compound  space group  theory  result
monoclinic AgCuLi₃O₄  Cm  MACE-MPA-0 (machine-learned potential)  polycrystalline shear modulus in the Voigt-Reuss-Hill approximation 34.89 GPa; isotropic Young's modulus in the Voigt–Reuss–Hill (VRH) scheme 88.67 GPa; highest zone-center phonon frequency of the computed cell 576.5 1/cm; Voigt-Reuss-Hill Poisson ratio ν_VRH 0.271; longitudinal wave velocity of the polycrystalline aggregate 5.078 km/s; vt (polycrystal) 2.848 km/s
Mo4Cr3WMn4Al4  P-43m  SevenNet-0 (machine-learned potential)  polycrystalline shear modulus in the Voigt-Reuss-Hill approximation 53.85 GPa; isotropic Young's modulus in the Voigt–Reuss–Hill (VRH) scheme 147.2 GPa; highest zone-center phonon frequency of the computed cell 343.9 1/cm; mixing enthalpy with respect to F4̄3m MoCrMnAl and F4̄3m MoWMnAl 5.091 meV per atom; Voigt-Reuss-Hill Poisson ratio ν_VRH 0.366; longitudinal wave velocity of the polycrystalline aggregate 5.651 km/s
InSbSeTe2  R-3m  SevenNet-l3i5+D3(BJ) (machine-learned potential)  polycrystalline shear modulus in the Voigt-Reuss-Hill approximation 13.26 GPa; isotropic Young's modulus in the Voigt–Reuss–Hill (VRH) scheme 35.78 GPa; elastic stiffness constant C11 60.06 GPa; elastic stiffness constant C12 35.13 GPa; elastic stiffness constant C13 30.87 GPa; elastic stiffness constant C33 46.41 GPa
monoclinic PbSn₃ZnNi₂  Cm  MACE-MPA-0 (machine-learned potential)  polycrystalline shear modulus in the Voigt-Reuss-Hill approximation 28.89 GPa; isotropic Young's modulus in the Voigt–Reuss–Hill (VRH) scheme 75.66 GPa; highest zone-center phonon frequency of the computed cell 185.0 1/cm; mixing enthalpy with respect to R3̄m Ni₂ZnSn₄ and R3̄m Ni₂ZnPb₄ 10.06 meV per atom; Voigt-Reuss-Hill Poisson ratio ν_VRH 0.310; longitudinal wave velocity of the polycrystalline aggregate 3.518 km/s
tetragonal Ni₅Pd₄  I4/mmm  EAM (force field)  polycrystalline shear modulus in the Voigt-Reuss-Hill approximation 48.61 GPa; isotropic Young's modulus in the Voigt–Reuss–Hill (VRH) scheme 131.8 GPa; elastic stiffness constant C11 236.8 GPa; elastic stiffness constant C12 84.28 GPa; elastic stiffness constant C13 133.4 GPa; elastic stiffness constant C33 190.0 GPa
La3Li3Bi2Sb2  I-4  MACE-MPA-0 (machine-learned potential)  polycrystalline shear modulus in the Voigt-Reuss-Hill approximation 27.38 GPa; isotropic Young's modulus in the Voigt–Reuss–Hill (VRH) scheme 66.96 GPa; highest zone-center phonon frequency of the computed cell 387.3 1/cm; mixing enthalpy with respect to I4̄3d La₃Li₃Bi₄ and I4̄3d La₃Li₃Sb₄ 1.492 meV per atom; Voigt-Reuss-Hill Poisson ratio ν_VRH 0.223; longitudinal wave velocity of the polycrystalline aggregate 3.331 km/s
tetragonal Ga₂SiSe  I4̄2d  PET-OMat-S (machine-learned potential)  polycrystalline shear modulus in the Voigt-Reuss-Hill approximation 34.60 GPa; isotropic Young's modulus in the Voigt–Reuss–Hill (VRH) scheme 85.85 GPa; elastic stiffness constant C11 87.01 GPa; elastic stiffness constant C12 40.68 GPa; elastic stiffness constant C13 38.01 GPa; elastic stiffness constant C33 89.16 GPa
monoclinic Cd₅SSe₂Te₂  Cm  PET-MAD-S 1.6 (machine-learned potential)  polycrystalline shear modulus in the Voigt-Reuss-Hill approximation 14.19 GPa; isotropic Young's modulus in the Voigt–Reuss–Hill (VRH) scheme 38.51 GPa; Voigt-Reuss-Hill Poisson ratio ν_VRH 0.356; longitudinal wave velocity of the polycrystalline aggregate 3.405 km/s; vt (polycrystal) 1.608 km/s; θD from elastic constants 172.5 K
orthorhombic Hg₄MgSTe₄  Imm2  GGA-PBEsol  polycrystalline shear modulus in the Voigt-Reuss-Hill approximation 13.58 GPa; isotropic Young's modulus in the Voigt–Reuss–Hill (VRH) scheme 36.89 GPa; Voigt-Reuss-Hill Poisson ratio ν_VRH 0.358; longitudinal wave velocity of the polycrystalline aggregate 2.938 km/s; vt (polycrystal) 1.382 km/s; θD from elastic constants 145.9 K
monoclinic ordered MoAs₀.₇₅P₀.₂₅  Pm  MACE-MPA-0 (machine-learned potential)  polycrystalline shear modulus in the Voigt-Reuss-Hill approximation 110.1 GPa; isotropic Young's modulus in the Voigt–Reuss–Hill (VRH) scheme 279.9 GPa; highest zone-center phonon frequency of the computed cell 333.7 1/cm; mixing enthalpy with respect to Pnma MoAs and Pnma MoP 10.15 meV per atom; Voigt-Reuss-Hill Poisson ratio ν_VRH 0.271; longitudinal wave velocity of the polycrystalline aggregate 6.455 km/s
triclinic Pb₁₀TeSSe₈  P1̄  GFN1-xTB (tight binding)  polycrystalline shear modulus in the Voigt-Reuss-Hill approximation 43.84 GPa; isotropic Young's modulus in the Voigt–Reuss–Hill (VRH) scheme 113.8 GPa; highest zone-center phonon frequency of the computed cell 234.6 1/cm; mixing enthalpy with respect to C2/m Pb₅SSe₄ and C2/m Pb₅TeSe₄ 3.848 meV per atom; Voigt-Reuss-Hill Poisson ratio ν_VRH 0.298; longitudinal wave velocity of the polycrystalline aggregate 4.086 km/s
orthorhombic AgKCsSb  Ama2  GGA-PBEsol  polycrystalline shear modulus in the Voigt-Reuss-Hill approximation 6.45 GPa; isotropic Young's modulus in the Voigt–Reuss–Hill (VRH) scheme 17.18 GPa; Voigt-Reuss-Hill Poisson ratio ν_VRH 0.332; longitudinal wave velocity of the polycrystalline aggregate 2.385 km/s; vt (polycrystal) 1.197 km/s